Calculated properties

Formula & System & Functional & Remark & Segregation energy from substitutional solution in bulk iridium (negative when the solute is bound) [eV] \\
\hline
Ta at the Σ5 (310)[001] symmetric tilt grain boundary in fcc Ir & substituting for Ir 2.3 Å from the boundary plane, one solute atom per 0.94 nm² & r2SCAN meta-GGA & this method missed its lab check & -0.13 \\